Calculated properties

formula & case & functional & remark & core-level N 1s binding-energy shift (relative to N bonded to 2 C and Zr in gaseous ZrCp(NMe2)3, a mean over 3 such atoms) [eV] & initial-state part of the N 1s shift (relative to N bonded to 2 C and Zr in gaseous ZrCp(NMe2)3, a mean over 3 such atoms) [eV] & final-state (screening) part of the N 1s shift (relative to N bonded to 2 C and Zr in gaseous ZrCp(NMe2)3, a mean over 3 such atoms) [eV] \\
\hline
bare AlN(10-10) & N atom (in C2H6N; bonded to 2 C, and to Al of the surface) of reacted ZrCp(NMe2)3 (split into C9H17N2Zr (on Al and N) and C2H6N (on Al)), coverage 0.59 per nm² & r2SCAN ΔSCF on r2SCAN+rVV10 geometries & not checked against measurements; other products may be lower & -0.45 & 0.15 & -0.60 \\